Computed values

Compound; Symmetry; System; Theory; Remark; Result
the transition state in the aqueous cleavage of the Sn-O bond of Sn(OH)3-OSn(OH)3 (a cluster model of SnO2) by acid hydrolysis with H3O⁺; -; "3 further explicit waters, etchant at 1 mol/L, hydrolysis; at this point: Sn-O breaks"; ωB97M-V/SMD//B3LYP-D4; -; "Sn-O WBO (bond to leaving group) 0.05; q_IAO(central Sn) 2.01 e; charge of the departing O atom in the intrinsic atomic orbital basis -0.87 e"
wurtzite AlN; #186; vacancy–Zr complex (V_N–Zr_Al), most favourable atomic arrangement for each defect charge; hybrid DFT (HSE06); not checked against measurements; "lowest principal value of the defect elastic dipole, q = -1, Fermi energy at the valence-band maximum (expansion positive) 2.3 eV; middle principal elastic dipole moment at charge -1, Fermi level at VBM (sign convention: positive expands the crystal) 12.0 eV; largest eigenvalue of the defect force-dipole tensor at charge -1, with the Fermi level at the valence band edge (positive when the defect expands the lattice) 16.3 eV"
gaseous BBr3(thf); -; thf: tetrahydrofuran; PBE0-D3(BJ); -; "μ 7.27 D; HOMO level -7.23 eV; calculated HOMO/LUMO gap, ΔEH-L 6.64 eV; ZPE correction to the electronic energy 332.2 kJ mol⁻¹; standard-state entropy at 298 K 445 J/(mol K); strongest infrared absorption peak, harmonic wavenumber 679 cm^-1"
an O vacancy holding one H in amorphous Ga-Zn oxide (Ga:Zn = 1:2); -; mean over 6 sites with 1 Ga + 3 Zn around the site; hybrid DFT (HSE06); "a learned potential made the glass; not checked against measurements"; "insertion energy per H into the vacancy from H₂ gas, empty charge state 0, filled charge state +1, EF = CBM (negative means favourable) -0.17 eV; insertion energy per H into the vacancy from H₂ gas, empty charge state +2, filled charge state +1, EF = CBM (negative means favourable) -0.99 eV"
α-cristobalite SiO2(101) with 4.9 single silanols per nm²; -; "Hf atom (in C2H7HfO2S; bonded to 2 O and S, and to 2 O of the surface) of the adsorbed product of the step O-Hf(OMe)3* + H2S → O-Hf(OMe)2(SH)* + MeOH (earlier: Hf(OMe)4 monomer binds at O-H and loses OMe as MeOH), coverage 0.61 per nm²"; r2SCAN on r2SCAN+rVV10 geometries; the product may have lower forms; "ground-state q_Bader(Hf) 2.51 e; final-state partial charge on Hf from Bader analysis, including the charge of the core hole 2.60 e; gain in QTAIM electron population of the adsorbate due to the core hole (exaggerates the charge transfer) 0.26"
amorphous In-Zn oxide (In:Zn = 1:5); -; O atom (bonded to 1 In and 3 Zn at 1.97 to 2.15 Å), defect-free, quenched sample 2; HSE06 on r2SCAN geometries; "such values missed their lab check; a learned potential made the glass"; ¹⁷O quadrupolar coupling constant C_Q 2.83 MHz
CHCHC on Si-terminated Mo₃Si(110); -; -; RPBE//rev-vdW-DF2; the same calculation in rev-vdW-DF2 missed its lab check; ΔE_form (ref. CH₄(g) and H₂(g)) 4.16 eV
(Ca, Si)-codoped w-AlN with Ca on 8.33% and Si on 8.33% of cation sites; -; single-domain (0001) epitaxial film, +2% biaxial strain, alloy modeled by one Al₄₀Ca₄Si₄N₄₈ SQS; DFT (LDA); the same calculation in r2SCAN+rVV10 missed its lab check; piezoelectric charge constant d33,f of a clamped film, perpendicular to the film plane 7.69 pm/V
OH-terminated α-Al₂O₃(0001) with 15.3 bridging OH nm⁻²; -; band of the Si-O stretch of O bonded to two Al and Si (one mode per cell) at the reacting site after the step O-H* + SiCl4 → O-SiCl3* + HCl, 1.4 nm² per periodic cell; DFT-PBEsol; "such values missed their lab check in r2SCAN+rVV10; the product may have lower forms"; harmonic frequency ω 1004 cm^-1
In₂O₃ in the amorphous phase; -; "In atom (bonded to 5 O; to 6 O without the defect; 2.70 Å from the defect) at an O vacancy holding two H (charge 0; as two H on metals; the missing O was bonded to 4 In; nearest metals In at 2.1 Å, In at 2.4 Å, In at 2.7 Å, In at 2.8 Å and In at 3.5 Å)"; DFT (r2SCAN); "such values missed their lab check, which had only other elements; a learned potential made the glass; includes a lasting rearrangement of the glass"; "¹¹⁵In quadrupole coupling C_Q (eQV_zz/h) 205 MHz; EFG asymmetry parameter η 0.53"
pristine MgO(100) after adsorption of 0.7 HF/nm²; -; 1.41 nm² slab cell; HSE06//r2SCAN+rVV10; -; "HOMO level of the slab's upper half relative to vacuum -6.66 eV; local LUMO energy in the slab's upper half (vacuum level as zero) -1.24 eV"
O vacancy with 2 added F atoms near the amorphous Al₂O₃/amorphous In₃GaZn₂O₈ interface; -; 0.6 angstroms inside the In₃GaZn₂O₈ (amorphous) from interface 2; hybrid DFT (HSE06); "one site in one model; a lower structure may be missing; not checked against measurements"; "BE (positive if bound) vs. 2 separate interstitial F 5.9 Å into a-In₃GaZn₂O₈, EF set at the a-In₃GaZn₂O₈ VBM 2.28 eV; BE (positive if bound) vs. 2 separate interstitial F 5.9 Å into a-In₃GaZn₂O₈, EF at the a-In₃GaZn₂O₈ gap centre 2.28 eV; binding energy relative to 2 separated F interstitials 5.9 Å deep in amorphous In₃GaZn₂O₈ (positive for binding), with the Fermi level at the a-In₃GaZn₂O₈ CBM 2.28 eV"
zinc-blende GaP; #216; vacancy–vacancy complex (V_P–V_Ga), charge -1, spin 1/2, about Cs symmetry, nucleus: Ga with 3 P at 2.33 to 2.34 Å, with the most spin, mean of 2 alike; DD-PBE0 on HSE06 geometries; this charge is never the stable one; Voronoi atomic spin population ρ 0.237 electrons
unpassivated silicon (100) in the p(2×2) tilted-dimer structure; -; "F atom (bonded to Si of the surface; F-surface Si 1.60 Å) of reacted NF3 (split into N (on Si) and 3 × F (on Si)), coverage 0.85 × 10¹⁴ cm⁻²"; HSE06 ΔSCF on r2SCAN+rVV10 geometries; "not checked against measurements; other products may be lower"; F 1s core-level shift with respect to N-bound F in gaseous NF₃ -4.51 eV
Sc-substituted wurtzite GaN (25% cation-site substitution); -; (0001)-oriented film at 0% epitaxial strain, biaxial, one Ga₃₆Sc₁₂N₄₈ special quasirandom structure, uniform switching through the hexagonal layered (h-BN-type) phase; r2SCAN+rVV10; "this method missed its lab check; real films switch at far lower fields"; "Ec,int from the path's maximum slope, forward direction 30.3 MV/cm; intrinsic coercive field from the maximum slope of the switching path, backward 30.4 MV/cm"
a-In–Ga–Zn–O with cation ratio In:Ga:Zn = 1:3:2; -; "Zn atom (bonded to 4 O; 3.06 Å from the defect) at interstitial H (charge +1; as a hydroxyl; nearest metals Zn at 2.4 Å, Ga at 2.4 Å, In at 2.7 Å, Zn at 3.1 Å and In at 3.1 Å)"; DFT (r2SCAN); "such values missed their lab check; a learned potential made the glass"; "⁶⁷Zn quadrupole coupling C_Q (eQV_zz/h) -13.4 MHz; EFG asymmetry parameter η 0.72"
short-circuited CoSi₂(001)/AlN(0001)/CoSi₂(001) capacitor with a wurtzite film and Co-terminated electrodes; -; 8 cation planes thick, fluorite-type CoSi2 strained to fit the film, abrupt single-domain model, planes counted from the interface that the polarization points away from; r2SCAN+rVV10; "not checked against measurements; an electrode reconstructed"; "mean QTAIM charge of the cations in cation plane 7 2.40 e; mean QTAIM charge of the cations in cation plane 8 2.28 e"
bare Ru(0001); -; "reaction Ta(NMe2)5 → Ta(NMe2)4* + NMe2* (Ta(NMe2)5 = pentakis(dimethylamido)tantalum) at a full inhibitor layer of (dimethylamino)trimethylsilane (bound by SiMe3(NMe2) → SiC5H14N* + ½ H2; 1.9 per nm²), less one molecule per cell,, 1.57 nm² cell, gas at 10 Pa"; transition-state theory on r2SCAN+rVV10; "not checked against measurements; an unconfirmed saddle; the product can fall back, so it assumes a further step that takes 1 s; with estimated vibrations"; "log10(net TOF / s⁻¹) at 150 °C, without competing reactions -3.9; log10(net TOF / s⁻¹) at 250 °C, without competing reactions -6.3; log10(net TOF / s⁻¹) at 350 °C, without competing reactions -8.3"
Mo₃Al; #223; V_Al–Cl complex, Cl coordination: 11 Mo, incl. E_f(V_Al) vs. elemental Al, Cl source: Cl₂ gas; r2SCAN+rVV10 on rescaled r2SCAN geometries; not checked against measurements; "solution energy without ZPE correction 4.39 eV; dissolution energy with r2SCAN zero-point correction 4.40 eV"
gas-phase reaction RuF4 → RuF3 + F; -; -; a collision-limit estimate on CCSD(T)//PBE0-D3(BJ); not checked against measurements; "log10 of the upper limit to the high-pressure-limit rate constant (s⁻¹) at 200 °C -20.0; log10 of the upper limit to the high-pressure-limit rate constant (s⁻¹) at 300 °C -13.4; log10 of the upper limit to the high-pressure-limit rate constant (s⁻¹) at 400 °C -8.9"
Hf₂Si₂O₅N₂ glass; -; reaction Si-N + H2O → Si-OH + H-N of one molecule with one Si-N bond, at the bond giving the lowest saddle point located; rev-vdW-DF2 on r2SCAN+rVV10 geometries; "barely checked against measurements; a learned potential made the glass; probably about 0.2 eV too low, to judge by coupled cluster on molecules; the search is unsure in glasses with a metal"; Ea (from the molecule's lowest state next to the bond) 0.13 eV
the gas-phase dissociation Sn(SiH3)3 → Sn(SiH3)2 + SiH3; -; -; PBE0-D3(BJ)//ωB97X-D3(BJ); not checked against measurements; BDE(0 K) 2.00 eV
dissociative ionization of gaseous Sn(OH)₂ by electron impact to give Sn(OH) + OH⁺ + 2 e⁻; -; -; CCSD(T)//ωB97X-D3(BJ); not checked against measurements; thermochemical threshold Eth(0 K) 17.07 eV
decomposition of surface-bound C₂H₄ to surface-bound CH₂CH and H on Ir(111) with 3.9 coadsorbed C atoms per nm²; -; slab cell with a surface area of 1.03 nm²; harmonic transition-state theory on rev-vdW-DF2; "this method missed its lab check on clean surfaces' barriers; the search may have missed a lower arrangement of the layer"; "200 °C forward rate constant, log10(k/s⁻¹) 9.2; 300 °C forward rate constant, log10(k/s⁻¹) 9.9; 400 °C forward rate constant, log10(k/s⁻¹) 10.3"
gaseous YH(OMe)2; -; name: hydridodimethoxoyttrium; ωB97M-V//ωB97X-D3(BJ); -; "cation relaxation energy (E_rearranged − E_neutral geometry) -1.87 eV; energy change of the anion on relaxation from the neutral geometry -0.22 eV"
Cu₃Al; #59; vacancy on the Cu sublattice, with lattice parameters ordered a < b; r2SCAN + transition-state theory with r2SCAN vibrations; this method missed its lab check on diffusion in compounds; log10 of the defect diffusion coefficient along the a axis in cm²/s at 300 °C -9.7
InP (F-43m) at a substitutional Te doping level of 6.1×10²⁰ cm⁻³ (P-site dopant fraction x = 3.12%); -; neutral dopants in a periodic supercell, lattice constants fixed at the undoped r2SCAN+rVV10 values, without SOC; DFT (r2SCAN); the same calculation in HSE06 missed its lab check; "increase in the optical gap ΔEg,opt (undoped host, rigid bands, equal electron density) 0.995 eV; Drude effective mass of the dopant-free host with as many conduction electrons, modelled with rigid bands 0.271 m_e; ħω_p (unscreened, undoped host in the RBA, equal electron density) 1.77 eV"
Mg₂Rh; #139; -; PBEsol + Boltzmann transport with electron-phonon scattering; the same calculation in r2SCAN missed its lab check; "ρa(295 K), phonon-limited 6.86 micro-ohm cm; c-axis phonon-limited resistivity at 295 K 5.07 micro-ohm cm; phonon-limited resistivity 3/Tr(σ) at 295 K 6.14 micro-ohm cm; carrier mean free path of the electrons at 295 K, as the ρλ product over the electron-phonon resistivity 21.2 nm"
Al-substituted 4H-SiC (P63mc, 2.78% of Si atoms replaced, dopant density 1.3×10²¹ cm⁻³); -; ordered array of neutral impurities on hexagonal (h) sites, 4 nearest-neighbor C, pure host's r2SCAN lattice, local symmetry 3m, spin-orbit coupling neglected; DFT (r2SCAN); "not checked against measurements; another form is close in energy, and other methods may prefer it"; free-hole count per dopant 1
intermediate in the aqueous cleavage of the Si-C bond of SiF3-CH3 (a cluster model of a low-k organosilicate) by OH⁻; -; "1 further explicit water, etchant at 1 mol/L, associative path; at this point: adduct"; B3LYP-D4/C-PCM; -; "internuclear distance of the scissile Si–C bond to the leaving group 1.869 Å; Si–O bond distance (new bond) 1.690 Å; new bond–leaving group bond angle 124 °"
amorphous InGaZnO4 (cooled at 270 K/ps); -; "In atom (bonded to 6 O; 2.77 Å from the defect) at interstitial H (charge +1; as a hydroxyl; nearest metals Ga at 2.3 Å, Ga at 2.7 Å, Zn at 2.7 Å, In at 2.8 Å and Zn at 3.0 Å)"; LAK on r2SCAN geometries; "such values missed their lab check, which had only other elements; a learned potential made the glass"; ¹¹⁵In quadrupole coupling C_Q (eQV_zz/h) -199 MHz
H/Si(110) surface, H-covered everywhere but the reaction site; -; reaction SiH2Cl2(g) → SiHCl2* + H* (dissociative adsorption) at two bonded surface atoms (bare Ge and bare Ge), in-plane supercell area 1.25 nm²; HSE06-D3(BJ)//r2SCAN+rVV10 with a ωB97M-V cluster correction; not checked against measurements; "adsorption energy before reaction (negative if bound) -0.48 eV; reaction energy with the separated reactants as the zero of energy, to the product -1.96 eV"